Simulation summary

crystal; symmetry; method; result
tetragonal Ba₃B₂; P4/mbm; r²SCAN; calculated band gap 0.0 eV
YGaMoO6; P-6c2; r²SCAN; calculated least direct gap 2.38 eV
rhombohedral Tl₂BaTe₂O₈; R3̄m; r²SCAN; bulk modulus 39 GPa
MnFeAl10; P312; r²SCAN; bulk modulus 93 GPa